First-principles data

Ge$_3$AsO$_4$F$_3$ in P1
functional: vdW-DF-C09
calculated band gap: 3.5 eV